BaNiZn (space group No. 187) | r2SCAN | density of states within about 0.2 eV of the Fermi level: 0.490 states/eV per atom | mean Fermi velocity: 4.547 10⁵ m/s | Drude plasma energy (mean over directions): 3.628 eV | Drude plasma energy (in the basal plane): 3.848 eV | Drude plasma energy (along c): 3.143 eV | resistivity times mean free path, ρλ (mean over directions): 21.36 10⁻¹⁶ Ω m²
TaNiSi (space group No. 216), at 5 GPa | HSE12s | density of states within about 0.2 eV of the Fermi level: 0.496 states/eV per atom | mean Fermi velocity: 5.255 10⁵ m/s
Pt6SnSb (space group Fm-3m) | PBEsol+SOC | density of states within about 0.2 eV of the Fermi level: 0.514 states/eV per atom
CsAgAlF6 (space group No. 5) | HSE06 | density of states within about 0.2 eV of the Fermi level: 0.544 states/eV per atom
NaRb4NBr2 (space group No. 166) | r2SCAN | density of states within about 0.2 eV of the Fermi level: 0.607 states/eV per atom
Ta3Ru (space group No. 63) | HSE06 | density of states within about 0.2 eV of the Fermi level: 0.369 states/eV per atom
ScNiSn (space group P63mc) | LDA | density of states within about 0.2 eV of the Fermi level: 0.789 states/eV per atom
TaNbZn2 (space group No. 123) | HSE12s | density of states within about 0.2 eV of the Fermi level: 0.357 states/eV per atom
Nb3W2Mo2 (space group No. 166) | HSE06 | density of states within about 0.2 eV of the Fermi level: 0.433 states/eV per atom
TaWMo2P4 (space group No. 25) | PBEsol | density of states within about 0.2 eV of the Fermi level: 0.434 states/eV per atom | shear modulus (Hill average): 140.1 GPa | Young's modulus (Hill average): 350.9 GPa | Poisson's ratio (Hill average): 0.252 | longitudinal speed of sound in a polycrystal: 6.583 km/s | transverse speed of sound in a polycrystal: 3.791 km/s
Ba3Ca (space group Fm-3m), on the lattice of Ba3Sr | MS2 | density of states within about 0.2 eV of the Fermi level: 1.677 states/eV per atom
Nb2TiSiC4 (space group No. 156) | r2SCAN | density of states within about 0.2 eV of the Fermi level: 0.447 states/eV per atom
NbNi2 (space group Immm) | MS-PBEl | density of states within about 0.2 eV of the Fermi level: 0.710 states/eV per atom | mean Fermi velocity: 3.640 10⁵ m/s
Sc2In2S (space group R-3m) | optPBE-vdW | density of states within about 0.2 eV of the Fermi level: 0.689 states/eV per atom
Ca2RhNiZn (space group No. 44) | LDA | density of states within about 0.2 eV of the Fermi level: 0.457 states/eV per atom
ZrRh2Pd (space group No. 123), on the lattice of TiRh2Pd | HSE06 | density of states within about 0.2 eV of the Fermi level: 0.578 states/eV per atom | mean Fermi velocity: 5.551 10⁵ m/s
IrAgZn4Si2 (space group No. 187), on the lattice of IrRhZn4Si2 | r2SCAN | density of states within about 0.2 eV of the Fermi level: 0.222 states/eV per atom
TiNbAu (space group P4/nmm), +2.4% uniaxial strain along [100] | optB86b-vdW | density of states within about 0.2 eV of the Fermi level: 0.937 states/eV per atom | energy relative to the unstrained cell: 3.527 meV/atom | uniaxial stress, positive in tension: 2.963 GPa
Ta8MnMo (space group No. 2), at 7.5 GPa | optB88-vdW | density of states within about 0.2 eV of the Fermi level: 0.894 states/eV per atom
HfNbSi (space group No. 46), on the lattice of HfWSi | HSE06 | density of states within about 0.2 eV of the Fermi level: 0.464 states/eV per atom
CuSi (space group Immm) | r2SCAN+rVV10 | density of states within about 0.2 eV of the Fermi level: 0.241 states/eV per atom | mean Fermi velocity: 8.619 10⁵ m/s
MgNb2Ru3 (space group No. 123) | HISS (remark: doubtful: the average over energy may be far from the value at the Fermi level itself, and can even change the other way) | density of states within about 0.2 eV of the Fermi level: 0.160 states/eV per atom
PdAuAgIn (space group No. 47) | WC | density of states within about 0.2 eV of the Fermi level: 0.409 states/eV per atom | mean Fermi velocity: 7.593 10⁵ m/s
BaCrF6 (space group R-3m), -0.5% biaxial strain in the (0001) plane | MVS | density of states within about 0.2 eV of the Fermi level: 0.841 states/eV per atom | spin polarisation near the Fermi level: 100 % | largest spin moment on one atom: 2.057 μB
Ti2Pt2Ni2InAl (space group P-4m2), +1% uniaxial strain along [001], other dimensions held | PBEsol | density of states within about 0.2 eV of the Fermi level: 0.813 states/eV per atom | energy relative to the unstrained cell: 0.985 meV/atom | uniaxial stress, positive in tension: 2.095 GPa
ZrNi2Si2 (space group No. 139) | MS1 | density of states within about 0.2 eV of the Fermi level: 0.534 states/eV per atom
Mg6CuGa2 (space group P-62m) | r2SCAN | density of states within about 0.2 eV of the Fermi level: 0.352 states/eV per atom
V6GeSi (space group No. 200) | HSE06 | density of states within about 0.2 eV of the Fermi level: 1.098 states/eV per atom
TiV2Sb (space group No. 40), on the lattice of TiNb2Sb | HSE06 | density of states within about 0.2 eV of the Fermi level: 0.780 states/eV per atom
AgCu (space group No. 221) | LDA | density of states within about 0.2 eV of the Fermi level: 0.276 states/eV per atom | mean Fermi velocity: 12.86 10⁵ m/s | elastic constant C11: 155.6 GPa | elastic constant C12: 157.3 GPa | elastic constant C44: 88.58 GPa
SnTe2 (tin ditelluride) (space group No. 194), on the lattice of TiTe2 | rVV10 | density of states within about 0.2 eV of the Fermi level: 0.732 states/eV per atom
RuCu2Al (space group F-43m) | TM | density of states within about 0.2 eV of the Fermi level: 0.381 states/eV per atom | mean Fermi velocity: 4.885 10⁵ m/s